Calculated properties

Crystal; Symmetry; Method; Result
Mg8Sb; I4/mmm; DFT (r2SCAN); "electric field gradient V_zz at Sb -6.76 ×10²¹ V/m²; asymmetry parameter η of the Sb EFG tensor 0.00; magnitude of the Sb quadrupole coupling constant 88.7 MHz; highest Sb NQR frequency 26.6 MHz"
ordered LiBr0.75Cl0.25; Pmn2_1; DFT (r2SCAN); average electron effective mass 0.45 m0
LiSCN; Pnma; r²SCAN shifted to the HSE06 gap; "energy at which direct absorption first reaches 1 per micrometre 5.32 eV; calculated excess of the optical onset over the energy gap 0.63 eV; energy at which direct absorption first reaches 10 per micrometre 5.57 eV; direct-transition absorption coefficient α(589 nm) 0.00 per μm; ideal solar cell efficiency for a 0.5 μm thick absorber with direct absorption only 0.0 %"
Bi3CuS5; C2/m; DFT (r2SCAN); "m*_h,b 0.56 m0; hole effective mass m_h* at 2° from [100] 0.79 m0; hole effective mass at 2° from the c* axis 12 m0"